First-principles data

Al3AuRh2Zr3 (space group P-62m, no. 189), (10-10) face, film 6.3 angstroms in thickness by r²SCAN → DOS near E_F (about ±0.2 eV) 0.763 states/eV per atom
AuMg2Rh (space group Fm-3m, no. 225), neutral rhodium antisite on the gold site, 32-atom simulation cell by r²SCAN → mean outward NN displacement Δr around the defect -0.068 angstrom, maximum atomic displacement in the host lattice 0.068 angstrom
InGa2N2As (space group P3m1), (11-20) surface, 7.1 Å film by HSE (remark: doubtful: it includes the strain energy of another functional's geometry) → surface energy per unit area 0.53 J/m^2
AlB2 (aluminium diboride) (space group P6/mmm, no. 191) by vdW-DF3-opt2 → E_f -0.05 eV per atom; vs experiment: formation enthalpy -67 kJ/mol (hexagonal)
Ni4Sb3SnSr2 (space group P-4m2, no. 115), neutral nickel antisite on the antimony site (4-fold site), pure-element reservoirs, 30-atom supercell by optB88-vdW (remark: doubtful: it includes the strain energy of another functional's geometry) → E_f 1.06 eV
Ag2HgLa4Sn (space group Pmmm, no. 47), arsenic replacing tin, substituted fraction x = 1/4 by HISS → DOS near E_F (about ±0.4 eV) 0.700 states/eV per atom
BiSb3As4Se4 (space group Cm) by HSE06+D3(BJ) → calculated E_g 0.00 eV
Cd6S4SeTe (space group P3m1, no. 156), neutral cadmium vacancy (site 4 of 6), 36-atom simulation cell by DFT-LDA → calculated largest energy gap near the Fermi level 0.336 eV, calculated energy gap between occupied and unoccupied states 0.000 eV
As3S2TeY6 (space group C2/m, no. 12) by SOGGA → DOS near E_F (about ±0.4 eV) 0.338 states/eV per atom
CuTi2W (space group P4/mmm, no. 123), neutral tungsten antisite on the titanium site, pure-element reservoirs, 32-atom supercell by HSE (remark: doubtful: it includes the strain energy of another functional's geometry) → E_f 0.53 eV
A15 Nb3Sn (space group Pm-3n), V substituting for Sn, 1 in 8 by HSE → ΔE_sub 0.69 eV
TiWPt2Si4 (space group P4/mmm), Ta substituting for Ti, 1 in 4 by PET-OMat-S (machine-learned potential) → ΔE_sub 0.74 eV